Calculated properties

Q: What does r²SCAN+rVV10 give for the band of the rock of CH3 bonded to N (mixed with the antisymmetric N-C stretch of CH3 bonded to N; the 2nd highest in wavenumber of 3 such; 3 modes per cell) at the reacting site after the step SiMe3(NMe2) → SiMe3* + NMe2* on bare monoclinic ZrO2(-111) (1.3 nm² cell) (remark: the product may have lower forms)?
A: The relative contribution of the named vibration to the band is 72 %.

Q: What does DD-PBE0 on HSE06 geometries give for a Ni(Si) center in sinoite (Si2N2O) (charge 0, spin 2, about C1 symmetry, nucleus: O with 2 Si at 1.61 to 1.63 Å, 3.77 Å from the atom with the most spin)?
A: The ¹⁷O hyperfine coupling (Axx + Ayy + Azz)/3 is -3.07 MHz, the anisotropic ¹⁷O hyperfine coupling constant b (A∥ = a + 2b) is -1.04 MHz, the ¹⁷O nuclear quadrupole coupling e²Qq/h is -5.33 MHz and the integrated spin magnetization in the atom's Voronoi volume is 0.020 electrons.

Q: What does HSE06+rVV10 on r²SCAN+rVV10 geometries give for a single Cd atom on free-standing graphene with a double vacancy in its 555-777 reconstruction (remark: not checked against measurements)?
A: The cross-layer diffusion barrier starting at the landing site is 7.07 eV.

Task: estimate the r²SCAN result for an O atom (bonded to 3 In and 1 Zn; 3.86 Å from the defect) at interstitial H (charge +1; as a hydroxyl; nearest metals Zn at 2.5 Å, In at 2.6 Å, In at 2.7 Å, In at 2.9 Å and In at 3.1 Å) in amorphous indium-zinc oxide (5:1 In:Zn) (remark: not checked against measurements; a learned potential made the glass; without the cell's charged background, about 0.2 eV higher per unit of positive charge; with the core hole its sign may differ).
Answer: O 1s binding energy shift in the initial-state approximation, relative to the O mean in the pristine film 0.08 eV and O 1s BE shift (initial state only, same atom, defective minus pristine) -0.08 eV

Task: estimate the LAK on r²SCAN geometries result for a Zn atom (bonded to 4 O; to 5 O without the defect; 2.25 Å from the defect) at an O vacancy (charge +2; the missing O was bonded to 4 Zn; nearest metals Zn at 2.2 Å, Zn at 2.5 Å, Zn at 2.6 Å, Ga at 3.3 Å and Ga at 3.6 Å) in amorphous In-Ga-Zn oxide (In:Ga:Zn = 1:1:2) (remark: such values missed their lab check; a learned potential made the glass; the sign means little, as η is near 1).
Answer: ⁶⁷Zn quadrupole coupling C_Q (eQV_zz/h) 27.2 MHz

Task: estimate the ωB97X-D3(BJ) result for the gas-phase reaction Mo(cyclo[CH2CHCHCHCHCHCH])(CO)2 + Si(NH2)(OSiH3)3 → MoH(NHSi(OSiH3)3)(cyclo[CH2CHCHCHCHCHCH])(CO)2 (second reactant: a molecular model of an amino group on oxide; surface modeled: silicon oxynitride).
Answer: Hirshfeld partial charge on the Mo atom of the first reactant 0.37 e, H–N bond length (reacting bond, second reactant) 1.01 Å and BO_Mayer(H–N) of the reacting bond in reactant 2 0.93

Q: What does r²SCAN+rVV10 on rescaled rev-vdW-DF2 geometries give for outward diffusion of O at the Ir(100) surface (1.7 O atoms/nm², from its most stable site up to 2.15 Å deep to that on the surface) (remark: the same calculation in rev-vdW-DF2 missed its lab check; the real surface reconstructs, unlike this one)?
A: The Ea (overall, without ZPE) is 0.14 eV.

Task: estimate the DD-r²SCAN result for the Bi(Si)–Si(i) center in diamond cubic Si in Fd-3m (μ_tot(q = +2) = 1 μB, μ_tot(q = +1) = 0 μB, q = +1 in a metastable atomic configuration) (remark: one charge is never the lowest (negative U); it has rearranged away from the named sites; the pair isn't bound at some charges; such barriers missed their lab check, and real ones can be far lower).
Answer: Marcus barrier height for electron trapping at the defect with charge +2 0.26 eV and nonradiative hole capture barrier in the Marcus approximation, charge state +1 before capture 0.03 eV

Task: estimate the HSE06 on r²SCAN geometries result for a Zn atom (bonded to 4 O; 3.85 Å from the defect) at interstitial H (charge -1; as H on metal; nearest metals In at 1.8 Å, Zn at 2.0 Å, In at 2.6 Å, Ga at 3.0 Å and Ga at 3.2 Å) in amorphous In-Ga-Zn oxide (In:Ga:Zn = 4:1:1) (remark: such values missed their lab check; a learned potential made the glass; usually not the lowest form at this charge).
Answer: ⁶⁷Zn quadrupole coupling C_Q (eQV_zz/h) 23.8 MHz

Q: What does HSE06-D3(BJ) give for the band of the S-H stretch of SH bonded to Hf (one mode per cell) at the reacting site after the step O-HfBr3* + H2S → O-HfBr2(SH)* + HBr (earlier: HfBr4 binds at O-H and loses Br as HBr) on (101) surface of α-cristobalite SiO2 with 4.9 Q³ silanols/nm² (cell area 1.6 nm²) (remark: the product may have lower forms)?
A: The ⟨d⟩ of the stretching bonds is 1.341 Å.

Q: What does r²SCAN+rVV10 give for a 4-atom Zn cluster on Ru(0001), with a quarter layer of O in hcp hollows (2×2) (lowest form found, unreacted with the surface) (remark: this method missed its lab check; a much lower form may have been missed; a larger cell may hold a lower, longer shape; rests on an intact structure that is metastable against reacting with the surface; the slab's magnetism may be an artefact)?
A: The energy gain per atom on clustering of isolated adatoms (positive if clustering is favorable) is 0.22 eV, the detachment energy of one atom to an isolated adatom is 0.41 eV, the ΔE per atom relative to bulk metal is -0.02 eV, the average binding energy per atom of the supported cluster, free-atom reference (positive = bound) is 1.71 eV and the splitting energy into 2-atom + 2-atom adsorbed clusters is 0.20 eV.

Task: estimate the r²SCAN+rVV10//rev-vdW-DF2 result for CH2CH* → CH2C* + H* on Al/Ru-terminated RuAl(110) (remark: the same calculation in rev-vdW-DF2 missed its lab check; the slab's lower magnetic state isn't used).
Answer: activation barrier relative to the adsorbed reactant 0.35 eV

Q: What does PBEsol on r²SCAN geometries give for a La(Mo) center in MoC in P-6m2 (rich limits from the elemental reference phases or the onset of spontaneous vacancy formation, neglecting secondary compound phases) (remark: not checked against measurements)?
A: The defect formation energy of dissolved La, Mo-rich chemical potentials, bulk La reference is 6.02 eV and the defect formation energy of dissolved La, C-rich chemical potentials, bulk La reference is 5.57 eV.

Task: estimate the r²SCAN result for a B(i) center in rutile GeO2 (charge state +3).
Answer: B–O distance to the 4 nearest O neighbors 1.49 Å and harmonic boron–oxygen stretch constant for the 4 closest oxygen atoms 10.0 eV/Å²

Task: estimate the DD-r²SCAN result for a Ni(Ge) center in diamond-cubic Ge in Fd-3m (most favourable atomic arrangement for each defect charge).
Answer: lowest principal value of the defect elastic dipole, q = -2, Fermi energy at the valence-band maximum (expansion positive) -4.6 eV, middle eigenvalue of the elastic dipole tensor, charge state -2, EF at the valence band maximum (positive for lattice expansion) -3.8 eV and elastic dipole tensor, max. principal value (q = -2, EF at VBM, > 0 for expansion) 2.8 eV

Q: What does r²SCAN+rVV10 give for the reaction Si2Cl6 → SiCl3* + SiCl3* (dissociative adsorption; SiCl3 = trichlorosilyl) on bare Cu2O(111) (1.24 nm² cell) (remark: other bonds change too)?
A: The slab HOMO energy vs. vacuum after reaction (any gas-phase product removed) is -5.33 eV, the energy of the slab's lowest unoccupied state relative to the vacuum level after reaction and removal of any gas-phase product is -4.94 eV and the shift in the cell's dipole toward the vacuum after the step and purge of any gaseous product, referenced to the pre-step surface is -0.14 e Å.